compound  symmetry  case  method  result
SrFePt  Imma  -  DFT-PBEsol  longest distance from Sr to its first shell of neighbours 3.418 Å
SrI₂  Pnma  -1.5% [100] uniaxial strain  DFT-PBE  longest distance from Sr to its first shell of neighbours 3.468 Å; mean transverse strain 0.457 %
Sr₆Ru₂ZnO₁₂  C2/m  (001) in-plane biaxial strain of -1.2%  DFT-PBEsol  longest distance from Sr to its first shell of neighbours 2.852 Å; strain normal to the (001) plane 0.980 %
BaSrZr₂O₆  Pmm2  -1% [010] uniaxial strain  DFT-PBEsol  longest distance from Sr to its first shell of neighbours 3.217 Å; mean transverse strain 0.245 %
SrHfMo₂P₆  Pma2  (001) in-plane biaxial strain of +1.5%  DFT-PBEsol  longest distance from Sr to its first shell of neighbours 3.328 Å; strain normal to the (001) plane -0.848 %
Ba₂SrTi₃O₉  Pm  (001) in-plane biaxial strain of +0.8%  DFT-PBE  longest distance from Sr to its first shell of neighbours 3.018 Å; strain normal to the (001) plane -1.197 %
Sr₅Sb₃O₁₂  P1̄  -  DFT-PBE  longest distance from Sr to its first shell of neighbours 3.098 Å
Sr₂HfTiO₆  Amm2  (100) in-plane biaxial strain of +3%  DFT-PBE  longest distance from Sr to its first shell of neighbours 3.439 Å; strain normal to the (100) plane -1.706 %
BaSrTi₂O₆  Amm2  +0.75% [001] uniaxial strain  DFT-PBE  longest distance from Sr to its first shell of neighbours 3.076 Å; mean transverse strain -0.165 %
SrCaC2O6  Pmc21  +2.25% biaxial strain in the (001) plane  DFT (r2SCAN)  longest distance from Sr to its first shell of neighbours 2.855 Å; strain normal to the (001) plane -2.563 %